the surface reaction Al(CH₃)₃F* + IrF₅* ⟶ Al(CH₃)₂F* + Ir(CH₃)F₅* on the Al/Ir-terminated IrAl(110) slab was studied in rev-vdW-DF2 (remark: this method puts whole depositions too far uphill), where its reaction energy relative to isolated adsorbed species, without coadsorbate interactions equals 0.76 eV.
the gas-phase ion-pair formation e⁻ + In(OAc)2 → In(OAc)⁺ + OAc⁻ + e⁻ was studied in B2GP-PLYP-D3(BJ)//ωB97X-D3(BJ) (remark: not checked against measurements), where its thermochemical threshold at 0 K equals 7.71 eV.
A Si atom (in SiH3; bonded to 3 H, and to Cl of the surface) of reacted Si2H6 (split into ClH3Si (with Cl from the slab, with no bond to the surface) and SiH3 (on Si)) on Si(100)-(2×1), with one Cl on each dimer atom (coverage 0.85 per nm²) was studied in HSE06 ΔSCF on r2SCAN+rVV10 geometries (remark: not checked against measurements; other products may be lower), where its Si 2p3/2 core-electron binding energy shift (ΔCEBE) relative to Si bound to 3 H and Si in an isolated Si₂H₆ molecule equals 0.23 eV.
Within GGA-PBEsol, Zn:HfO₂ in the antipolar Pbca phase, 9.38 cation% Zn, with compensating V_O on 4.69% of O sites (stress-free, one quasi-random Hf29Zn3O61 cell) (remark: not checked against measurements) is found to have a relative energy with respect to the ferroelectric Pca2_1 phase of -10.1 meV per formula unit.
Within r²SCAN, a boron substitutional on silicon adjacent to a sodium interstitial defect in quartz (SiO₂) (#154) (charge +1, C1 symmetry, local vibrational mode: the 4th highest of 4, in a phonon gap) (remark: its lab check passed, but had no case like this; may lie within the host's longitudinal optical band) is found to have a harmonic frequency ω of 888 cm^-1 and a harmonic wavenumber ν̃ after ¹¹B → ¹⁰B isotope substitution of the defect boron atom of 894 cm^-1.
a 6-atom Cu cluster on TiN(111), with a full layer of O in the places of the next N, and H on one O in three (unreacted with the surface) was studied in RPBE (remark: the same calculation in r2SCAN+rVV10 missed its lab check; rests on an intact structure that is metastable against reacting with the surface; an idealized termination; the flat form isn't level), where its energy of the heaped or upright form less the flat-lying form equals -0.49 eV.
Within ωB97X-D3(BJ), gaseous SiH(NMe2)3⁺ (doublet, cation of: tris(dimethylamino)silane (3DMAS)) is found to have a lowest Hirshfeld spin population of any NMe2 ligand of 0.00 and a highest sum of Hirshfeld atomic spin populations over one dimethylamido ligand of 0.52.
An In atom (with a share of the trapped electrons; neighbours O at 2.23, 2.34, 2.36 and 2.60 Å; nearest metal In at 3.09 Å; 1.5 Å from the defect) at an O vacancy holding one H (charge -1; as H on metal; the missing O was bonded to 3 In; nearest metals In at 1.5 Å, In at 2.2 Å, Ga at 2.5 Å, In at 2.7 Å and In at 3.5 Å) in amorphous 3:1:2 indium-gallium-zinc oxide was studied in LAK on r2SCAN geometries (remark: such values missed their lab check, which had only other elements; a learned potential made the glass; it may ionize in a larger cell; metals trap two of the electrons, and in HSE06 such forms are almost never as stable as charge +1; includes a lasting rearrangement of the glass), where its indium-115 quadrupolar coupling C_Q equals -304 MHz and its quadrupolar asymmetry parameter ηQ equals 0.56.
Within r2SCAN-D4//PBE0-D3(BJ), the gas-phase reaction AlH2(CH3) → AlH(CH2) + H2 (remark: the same calculation in ωB97M-V missed its lab check on main-group barriers; the saddle lies below the separated products) is found to have an activation enthalpy at 298 K (one step) of 271.2 kJ/mol.
Ca-doped tetragonal (P42/nmc) HfO₂ with Ca on 6.25% of cation sites and compensating vacancies on 3.12% of O sites (clamped to the polar phase's (111) plane at +2% biaxial strain, in its own lowest orientation, one quasi-random Hf30Ca2O62 cell) was studied in r2SCAN+rVV10 (remark: not checked against measurements; the tetragonal cell is distorted, and is tetragonal only on average), where its shortest axis of the pseudocubic unit cell equals 5.088 angstrom, its intermediate pseudocubic lattice parameter equals 5.143 angstrom and its maximum pseudocubic lattice parameter equals 5.158 angstrom.
Within PBEsol on rescaled r2SCAN geometries (VASP), Ge on Sb's site at the intrinsic stacking fault on (111) in InSb (F-43m) (charge -1, relative to its site in the bulk on the polar fault's lower-energy side) (remark: not checked against measurements; uncertain by about 0.005 eV from the potential step across the fault) is found to have a site energy at 0.5 Å from the fault center toward the anion face (hexagonal stacking) of 0.039 eV, an E_site at d = 3.3 Å from the fault center (cation-face side, hexagonal layer) of 0.023 eV and a relative energy of the site in a cubic-stacked layer 4.3 Å from the fault centre towards the anion-terminated face of 0.012 eV.
Within GGA-PBEsol, the band of the symmetric Si-C stretch of CH3 bonded to Si (one mode per cell) at the reacting site after the step O-H* + SiMe3(NMe2) → O-SiMe3* + HNMe2 on Ge(100)-(2×1) with 0.5 ML OH and 0.5 ML H (one of each on every dimer, OH all on one side of the row) (1.3 nm² cell) (remark: the product may have lower forms) is found to have a mean length of the bonds involved in the stretch of 1.868 angstrom.
An aluminum substitutional on zinc adjacent to an oxygen vacancy defect in InGaZnO₄ (#10) (with its cations ordered, on the O site with 2 Ga + 2 Zn neighbours at a mean 2.03 Å, net spin 1 μB at charge +2 and 0 μB at charge +1, in a metastable form at charge +2) was studied in HISS (remark: one charge is never the lowest (negative U); the pair isn't bound at some charges; this method missed its lab check), where its double donor level (+2/+1) above Ev equals 2.27 eV and its double donor level (+2/+1) below Ec equals 1.78 eV.
Within PBE0-D3(BJ), the gas-phase reaction BMe2(NHEt) → BMe2(NH2) + C2H4 is found to have an imaginary frequency of the transition state (absolute value) of 1005 cm^-1, a TS C-H bond distance (cleaving bond) of 1.821 angstrom, a TS N-C bond distance (cleaving bond) of 1.655 angstrom and a d(N-H) of the forming bond in the transition state of 1.106 angstrom.
Within r2SCAN+rVV10, a molybdenum interstitial defect in wurtzite CdS is found to have a shortest Mo–S bond length, q = +3 of 2.60 angstrom, a shortest Mo–S bond length, q = +1 of 2.51 angstrom and a shortest Mo–S bond length, q = 0 of 2.46 angstrom.
Within LDA, calcium-doped Hf₀.₅Zr₀.₅O₂ in the polar Pca2_1 phase, Ca on 3.12% of cation sites with compensating V_O on 1.56% of O sites ((001) film at +3% biaxial strain, one quasi-random Zr16Hf15CaO63 cell, single domain, axis 1 the long one and 3 along the polarization as counted from fluorite) (remark: not checked against measurements) is found to have a stiffness coefficient C44 of 79 GPa, a stiffness coefficient C55 of 64 GPa and a stiffness coefficient C66 of 94 GPa.